According to ωB97M-V//ωB97X-D3(BJ), the gas-phase dissociation Sc(SiH3)Cl2 → Sc(SiH3)Cl + Cl (remark: not checked against measurements) has a D_0 of 5.11 eV.
According to r2SCAN+rVV10, an O vacancy near the nitrided SiO₂/4H-SiC interface (polar faces) (0.4 Å into the amorphous SiO2 from interface 1, the Si face, (0001), of 4H-SiC against nitrided SiO2, total charge 0, reaction: Si-Si + H2O → Si-OH + H-Si) (remark: one path at one site in one model; may include a change elsewhere in the stack; an end point may not be fully relaxed; not checked against measurements) has a ΔE_IS vs. neutral site + H₂O(g) of -0.42 eV, an apparent reaction barrier measured from the isolated neutral site and gaseous H₂O of 0.53 eV and an E_FS relative to neutral site + H₂O(g) of -1.38 eV.
At the HSE06 level, BaPdSn₃ [No. 107] (r2SCAN structure) shows a ⟨v_F⟩ of 9.23 ×10⁵ m/s.
According to ωB97X-D3(BJ), the gas-phase oxidative addition Mo(C6H6)(CO)2 + SiH4 → MoH(C6H6)(SiH3)(CO)2 (remark: the bond is only partly broken in the product) has a ΔS_r(T = 298 K, P = 1 bar) of -146.7 J/(mol K) and a zero-point energy correction to the reaction enthalpy of 8.7 kJ mol⁻¹.
According to HSE06-D3(BJ)//r2SCAN+rVV10, the reaction BH* → B* + H* (decomposition of an adsorbed fragment; the group's H moves to a surface Ge atom that is bonded to its site) bridging neighbouring atoms of two dimers in one row (Si and Si) on otherwise clean Si0.5Ge0.5(001)-2×1, strained to the lattice of Si (−2.0%) (2.36 nm² cell) (remark: not checked against measurements; one random arrangement of the alloy; the reference surface relaxed to a lower form; the surface rearranged as it relaxed) has a reaction energy of 0.78 eV.
According to ωB97M-V/C-PCM//B3LYP-D4 with no outer waters, ligand substitution in aqueous medium ([Ti(OH)₄(H₂O)₂] + C₄H₆O₅ ⇄ [Ti(C₄H₃O₅)(OH)(H₂O)₂] + 3 H₂O) (ligand, in any protonation state: L-malate) (remark: not checked against measurements, and ωB97M-V/SMD's mean absolute error on binding constants is 8.1 log units) has a log10 equilibrium constant (25 °C) of 9.5.
At the transition-state theory on optB88-vdW//r2SCAN+rVV10 level, the reaction [C5H13O2Si]* + Mo(CO)6 → [C5H13O2Si]Mo(CO)5* + CO at a full inhibitor layer of trimethoxy(propyl)silane (bound by Si(nPr)(OMe)3 → SiC5H13O2* + CH2O* + ½ H2; 2.0 per nm²) on clean (110) surface of tungsten (1.48 nm² cell, gas at 10 Pa) (remark: not checked against measurements; an unconfirmed saddle; the separated products may be too high; with estimated vibrations) shows a log10 of the site-normalized net reaction rate in s⁻¹ at 150 °C, with competing channels neglected of -12.8, a log10 of the site-normalized net reaction rate in s⁻¹ at 250 °C, with competing channels neglected of -10.9 and a log10 of the site-normalized net reaction rate in s⁻¹ at 350 °C, with competing channels neglected of -9.5.
According to detailed balance with unit sticking on optB88-vdW//rev-vdW-DF2, Ni(Me-amd)2 adsorbed on Ni/Si-terminated NiSi(111) (Me-amd: N,N'-dimethylacetamidinate) (remark: the same calculation in rev-vdW-DF2 missed its lab check on binding energies) has a log10(k_des/s⁻¹) at 200 °C of -29.3, a log10(k_des/s⁻¹) at 300 °C of -20.4 and a log10(k_des/s⁻¹) at 400 °C of -14.1.
According to HSE06 ΔSCF on r2SCAN geometries, an O atom (neighbours Ga at 1.87 Å (which has 4 O), Ga at 1.96 Å (4 O), In at 2.18 Å (5 O); 2.03 Å from the defect) at an O vacancy holding one H (charge +1; as H on metal; the missing O was bonded to 1 In, 2 Ga and 1 Zn; nearest metals Ga at 2.0 Å, Ga at 2.2 Å, Zn at 2.2 Å, In at 2.6 Å and Ga at 2.9 Å) in amorphous phase of In-Ga-Zn-O with 2:3:1 cation stoichiometry (remark: not checked against measurements; a learned potential made the glass; includes a lasting rearrangement of the glass; without the cell's charged background, about 0.2 eV higher per unit of positive charge) has an O 1s binding energy relative to the average for oxygen in the defect-free film of 0.72 eV.
According to ωB97M-V//ωB97X-D3(BJ), gaseous TiCl3(NCMe) (name: (acetonitrile)trichlorotitanium) (remark: not checked against measurements) has an adiabatic ionization energy of 7.29 eV.
At the ωB97M-V//PBE0-D3(BJ) level, gaseous MoHBr3 shows a broken-symmetry singlet–triplet energy difference, E(BS singlet) − E(triplet) of 35.5 kJ mol⁻¹.
At the r2SCAN level, V_N near the SiO₂/Si₃N₄ interface (3.1 Å into the amorphous Si3N4 from interface 1, at a site bonded to 3 Si, Fermi level at the VBM of amorphous Si3N4, against N2 molecules) (remark: one site in one model; a nearby site is lower; a lower state of another sort isn't counted; not checked against measurements) shows a formation energy of the -2 charge state of 9.31 eV.